Computed values

At the HSE06 on r2SCAN geometries level, an O atom (neighbours Zn at 1.97 Å (which has 5 O), In at 2.17 Å (4 O), In at 2.17 Å (5 O), In at 2.21 Å (5 O); 3.07 Å from the defect) at an O vacancy (charge +1; the missing O was bonded to 2 In, 1 Ga and 1 Zn; nearest metals In at 2.1 Å, In at 2.2 Å, Ga at 2.4 Å, Zn at 2.5 Å and In at 3.2 Å) in amorphous form of InGaZnO₄ (remark: a learned potential made the glass; this form is never the stable one in HSE06) shows a Ns↑ − Ns↓ in the atom's PAW sphere of 0.010 electrons and a p-orbital spin population in the atom's PAW sphere of 0.072 electrons.

According to r2SCAN, a Ga atom (neighbours O at 1.82, 1.83, 1.87 and 1.87 Å; nearest metal Ga at 3.05 Å; 4.28 Å from the defect) at an O vacancy holding one H (charge 0; as H on metal; the missing O was bonded to 3 Ga; nearest metals Ga at 1.7 Å, Ga at 2.2 Å, Ga at 2.3 Å, Zn at 3.2 Å and Ga at 3.5 Å) in amorphous gallium-zinc oxide (5:1 Ga:Zn) (remark: a learned potential made the glass; this form is never the stable one in HSE06) has a Ns↑ − Ns↓ in the atom's PAW sphere of 0.004 electrons, a p-orbital spin population in the atom's PAW sphere of 0.003 electrons and an on-site d spin population (PAW sphere) of 0.001 electrons.

According to HSE06 on r2SCAN geometries, a Ga atom (neighbours O at 1.80, 1.82, 1.84 and 1.85 Å; nearest metal Ga at 2.83 Å; 2.65 Å from the defect) at interstitial H (charge 0; as H on metal; nearest metals Ga at 1.8 Å, Ga at 2.2 Å, Ga at 2.6 Å, Ga at 2.8 Å and Ga at 3.4 Å) in amorphous form of Ga₂O₃ (remark: a learned potential made the glass; this form is never the stable one in HSE06) has a Ns↑ − Ns↓ in the atom's PAW sphere of -0.001 electrons, a p-orbital spin population in the atom's PAW sphere of -0.002 electrons and an on-site d spin population (PAW sphere) of 0.000 electrons.

At the r2SCAN level, an In atom (neighbours O at 2.14, 2.17, 2.30 and 2.33 Å; nearest metal Zn at 2.86 Å; 2.98 Å from the defect) with the most spin in its sphere at an O vacancy (charge +1; the missing O was bonded to 3 In; nearest metals In at 2.3 Å, In at 2.4 Å, In at 2.8 Å, In at 3.0 Å and In at 3.2 Å) in amorphous indium-zinc oxide (5:1 In:Zn) (remark: a learned potential made the glass; it may ionize in a larger cell; this form is never the stable one in HSE06) shows a Ns↑ − Ns↓ in the atom's PAW sphere of 0.128 electrons, a p-orbital spin population in the atom's PAW sphere of 0.056 electrons and an on-site d spin population (PAW sphere) of 0.003 electrons.

According to r2SCAN, a Zn atom (neighbours O at 1.94, 1.98, 2.06 and 2.17 Å; nearest metal Zn at 2.72 Å; 5.45 Å from the defect) at an O vacancy holding one H (charge 0; as H on metal; the missing O was bonded to 1 Ga and 3 Zn; nearest metals Zn at 1.7 Å, Zn at 1.9 Å, Zn at 2.3 Å, Ga at 2.7 Å and Zn at 3.3 Å) in amorphous gallium-zinc oxide (1:2 Ga:Zn) (remark: a learned potential made the glass; this form is never the stable one in HSE06) has a Ns↑ − Ns↓ in the atom's PAW sphere of 0.005 electrons, a p-orbital spin population in the atom's PAW sphere of 0.004 electrons and an on-site d spin population (PAW sphere) of 0.001 electrons.

At the LAK on r2SCAN geometries level, an In atom (neighbours O at 2.09, 2.11 and 2.12 Å; nearest metal Zn at 3.13 Å; 2.4 Å from the defect) with the most spin in its sphere at an O vacancy (charge +1; the missing O was bonded to 1 In and 3 Zn; nearest metals Zn at 1.9 Å, Zn at 2.4 Å, In at 2.4 Å, Zn at 2.5 Å and In at 3.3 Å) in amorphous indium-zinc oxide (2:1 In:Zn) (remark: a learned potential made the glass; this form is never the stable one in HSE06) shows a Ns↑ − Ns↓ in the atom's PAW sphere of 0.134 electrons, a p-orbital spin population in the atom's PAW sphere of 0.094 electrons and an on-site d spin population (PAW sphere) of -0.002 electrons.

At the HSE06 on r2SCAN geometries level, an In atom (neighbours O at 2.07, 2.09, 2.10 and 2.14 Å; H at 1.93 Å; nearest metal Ga at 3.22 Å; 1.93 Å from the defect) at an O vacancy holding one H (charge 0; as H on metal; the missing O was bonded to 2 In and 1 Ga; nearest metals In at 1.8 Å, Ga at 1.9 Å, In at 2.4 Å, Ga at 3.2 Å and Ga at 3.3 Å) in amorphous In-Ga oxide (In:Ga = 1:2) (remark: a learned potential made the glass; it may ionize in a larger cell; this form is never the stable one in HSE06) shows a Ns↑ − Ns↓ in the atom's PAW sphere of 0.039 electrons, a p-orbital spin population in the atom's PAW sphere of 0.029 electrons and an on-site d spin population (PAW sphere) of 0.011 electrons.

According to HSE06 on r2SCAN geometries, a Ga atom (neighbours O at 1.83, 1.83 and 1.85 Å; nearest metal Zn at 2.88 Å; 1.82 Å from the defect) with the most spin in its sphere at an O vacancy (charge +1; the missing O was bonded to 1 In and 2 Ga; nearest metals Ga at 1.8 Å, Ga at 1.8 Å, In at 2.3 Å, Zn at 3.1 Å and Ga at 3.4 Å) in amorphous phase of In-Ga-Zn-O with 1:1:2 cation stoichiometry (remark: a learned potential made the glass; this form is never the stable one in HSE06) has a Ns↑ − Ns↓ in the atom's PAW sphere of 0.046 electrons, a p-orbital spin population in the atom's PAW sphere of 0.071 electrons and an on-site d spin population (PAW sphere) of 0.013 electrons.

According to r2SCAN, a Ga atom (neighbours O at 1.80, 1.87 and 1.87 Å; nearest metal In at 3.04 Å; 1.69 Å from the defect) with the most spin in its sphere at an O vacancy (charge +1; the missing O was bonded to 1 In and 2 Ga; nearest metals Ga at 1.7 Å, In at 2.1 Å, Ga at 2.4 Å, Ga at 2.7 Å and Ga at 3.5 Å) in amorphous indium-gallium oxide (3:1 In:Ga) (remark: a learned potential made the glass; this form is never the stable one in HSE06) has a Ns↑ − Ns↓ in the atom's PAW sphere of 0.063 electrons, a p-orbital spin population in the atom's PAW sphere of 0.085 electrons and an on-site d spin population (PAW sphere) of 0.011 electrons.

At the LAK on r2SCAN geometries level, a Zn atom (neighbours O at 1.91, 1.96, 2.02 and 2.18 Å; H at 1.74 Å; nearest metal Zn at 2.65 Å; 1.74 Å from the defect) at interstitial H (charge 0; as H on metal; nearest metals Zn at 1.7 Å, Zn at 2.2 Å, Zn at 2.6 Å, In at 2.6 Å and Zn at 2.6 Å) in amorphous In-Zn oxide (In:Zn = 1:5) (remark: a learned potential made the glass; this form is never the stable one in HSE06) shows a Ns↑ − Ns↓ in the atom's PAW sphere of 0.001 electrons, a p-orbital spin population in the atom's PAW sphere of 0.002 electrons and an on-site d spin population (PAW sphere) of 0.066 electrons.

According to r2SCAN, a Zn atom (neighbours O at 1.89, 1.98, 1.99 and 2.04 Å; nearest metal Zn at 2.90 Å; 3.47 Å from the defect) at interstitial H (charge 0; as H on metal; nearest metals Zn at 1.7 Å, Zn at 1.8 Å, Zn at 3.1 Å, Zn at 3.3 Å and Ga at 3.3 Å) in amorphous gallium-zinc oxide (1:5 Ga:Zn) (remark: a learned potential made the glass; the structure isn't a minimum in HSE06; this form is never the stable one in HSE06) has a Ns↑ − Ns↓ in the atom's PAW sphere of -0.002 electrons, a p-orbital spin population in the atom's PAW sphere of -0.001 electrons and an on-site d spin population (PAW sphere) of 0.010 electrons.

At the HSE06 on r2SCAN geometries level, a Ga atom (neighbours O at 1.79, 1.80 and 1.82 Å; nearest metal In at 2.96 Å; 1.85 Å from the defect) at an O vacancy (charge +1; the missing O was bonded to 2 In and 1 Ga; nearest metals Ga at 1.8 Å, In at 2.1 Å, In at 2.4 Å, In at 2.8 Å and Ga at 3.4 Å) in amorphous phase of In-Ga-Zn-O with 2:1:1 cation stoichiometry (remark: a learned potential made the glass; this form is never the stable one in HSE06) shows a Ns↑ − Ns↓ in the atom's PAW sphere of 0.016 electrons, a p-orbital spin population in the atom's PAW sphere of 0.048 electrons and an on-site d spin population (PAW sphere) of 0.018 electrons.

At the LAK on r2SCAN geometries level, a Zn atom (neighbours O at 1.90, 1.95 and 2.04 Å; H at 1.79 Å; nearest metal Zn at 2.80 Å; 1.79 Å from the defect) at interstitial H (charge 0; as H on metal; nearest metals Zn at 1.7 Å, Zn at 1.8 Å, Zn at 2.1 Å, Ga at 3.3 Å and Ga at 3.5 Å) in amorphous gallium-zinc oxide (2:1 Ga:Zn) (remark: a learned potential made the glass; this form is never the stable one in HSE06) shows a Ns↑ − Ns↓ in the atom's PAW sphere of -0.005 electrons, a p-orbital spin population in the atom's PAW sphere of 0.004 electrons and an on-site d spin population (PAW sphere) of 0.031 electrons.

According to r2SCAN, a Ga atom (neighbours O at 1.83, 1.85 and 1.92 Å; nearest metal Zn at 2.64 Å; 2.44 Å from the defect) with the most spin in its sphere at an O vacancy holding one H (charge 0; as H on metal; the missing O was bonded to 2 Ga and 2 Zn; nearest metals Zn at 1.9 Å, Zn at 2.0 Å, Ga at 2.4 Å, Ga at 2.4 Å and Zn at 3.1 Å) in amorphous gallium-zinc oxide (1:1 Ga:Zn) (remark: a learned potential made the glass; this form is never the stable one in HSE06) has a Ns↑ − Ns↓ in the atom's PAW sphere of 0.097 electrons, a p-orbital spin population in the atom's PAW sphere of 0.095 electrons and an on-site d spin population (PAW sphere) of 0.010 electrons.

At the LAK on r2SCAN geometries level, an In atom (neighbours O at 2.11, 2.11, 2.18, 2.21 and 2.31 Å; nearest metal Zn at 3.07 Å; 1.97 Å from the defect) with the most spin in its sphere at an O vacancy (charge +1; the missing O was bonded to 3 In; nearest metals In at 2.0 Å, In at 2.1 Å, In at 2.3 Å, In at 3.3 Å and Ga at 3.6 Å) in amorphous phase of In-Ga-Zn-O with 3:1:1 cation stoichiometry (remark: a learned potential made the glass; it may ionize in a larger cell; this form is never the stable one in HSE06) shows a Ns↑ − Ns↓ in the atom's PAW sphere of 0.043 electrons, a p-orbital spin population in the atom's PAW sphere of 0.033 electrons and an on-site d spin population (PAW sphere) of 0.010 electrons.

According to HSE06 on r2SCAN geometries, an H atom (neighbours Ga at 1.79 Å (which has 4 O), In at 1.84 Å (5 O); nearest O at 2.47 and 2.49 Å) at an O vacancy holding one H (charge 0; as H on metal; the missing O was bonded to 1 In and 2 Ga; nearest metals In at 1.9 Å, Zn at 2.0 Å, In at 2.4 Å, In at 2.5 Å and Ga at 3.4 Å) in amorphous In-Ga-Zn oxide (In:Ga:Zn = 4:1:1) (remark: a learned potential made the glass; the structure isn't a minimum in HSE06; this form is never the stable one in HSE06) has a Ns↑ − Ns↓ in the atom's PAW sphere of 0.002 electrons.